Formula, Symmetry, System, Method, Remark, Enthalpy of formation [eV/atom]
Pt2Sc2Se7, Fd-3m, -, vdW-DF, doubtful: it includes the strain energy of another functional's geometry, -0.8
Ni2Pt4Fe3, C2/m, -, hybrid DFT (HSE06), doubtful: it includes the strain energy of another functional's geometry, -0.5
Al2CuPd2Y3Mg, Amm2, -, hybrid DFT (HSE06), doubtful: it includes the strain energy of another functional's geometry, -0.8
In2SSeTe, Cm, "2D sheet, 1-layer slab", HSE06+D3(BJ), doubtful: it includes the strain energy of another functional's geometry, -0.4